First-principles data

Crystal; Symmetry; Case; Method; Theoretical gap between filled and empty levels [eV]
L12 Pd3Sn; Pm-3m; Lu substituting for Sn, 25% Lu; HSE06 hybrid DFT; 0.000